First-principles data

Pt2BP7F24 (No. 160) was studied in HSE06+D3, where its mean atomic volume equals 16.6 Å³/atom.

Within evGW0, the lanthanum zirconium tantalum oxide LaZrTaO6 (No. 33) is found to have a computed bandgap energy of 6.47 eV.

SnGe4Si5(231) surface (No. 82) was studied in DFT (r2SCAN) (remark: may be polar), where its surface energy γ equals 1.30 J/m^2.

the Mn-Fe-Al compound Mn2FeAl (No. 44) was studied in DFT (r2SCAN), where its magnetization M equals 0.00 Bohr magnetons per atom.

OsSi2P4(010) surface (No. 8) was studied in DFT (r2SCAN), where its electron work function equals 5.17 eV.

Within r2SCAN+rVV10, the lithium tin telluride LiSn2Te3 (No. 164) is found to have a magnetization M of 0.00 Bohr magnetons per atom.

Within r2SCAN+rVV10, the Ac-Cu compound AcCu3 (No. 71) is found to have a formation energy per atom of -0.05 eV/atom.

Ca3Mg3Te2O12 (No. 146) was studied in r2SCAN+rVV10, where its mean atomic volume equals 12.5 Å³/atom.

K2Sc4SnS8 (C2/m) was studied in r2SCAN+rVV10, where its mean atomic volume equals 22.8 Å³/atom.

A (100)-oriented surface of magnesium titanium oxide Mg7TiO9 (No. 140) was studied in DFT (r2SCAN), where its surface energy γ equals 1.05 J/m^2.

A (21-30)-oriented surface of Ba3O2(O2) (No. 186) was studied in DFT (r2SCAN), where its surface energy γ equals 0.49 J/m^2.

the calcium molybdenum germanide Ca2Mo3Ge4 (No. 14) was studied in a learned potential, on a structure that the potential relaxed and DFT didn't, where its mean atomic volume of the structure optimised with a machine-learned potential and not with DFT equals 17.60 Å³/atom, its E_f (MLIP energy and geometry, not DFT-relaxed) equals -0.314 eV/atom and its MLP-predicted formation energy with respect to competing phases for a structure relaxed by the MLP only, without DFT equals 82 meV atom⁻¹.